DFT results

We ran HSE06 on rhombohedral Ca₃S₂Br₂ in R3̄m and found that its calculated least direct gap is 4.93 eV.

We ran HSE06 on rock-salt KBr in Fm3̄m and found that its calculated least direct gap is 5.68 eV. Experimentally, it has a band gap of 7.4 eV (rock salt, mostly low-temperature values).

When triclinic NdLi₅B₁₆O₂₈ in P1 is calculated with r2SCAN (remark: 4f levels left out), the calculated least direct gap is 5.45 eV.

When orthorhombic KSiBO₄ in Pna2₁ is calculated with HSE06, the calculated least direct gap is 6.96 eV.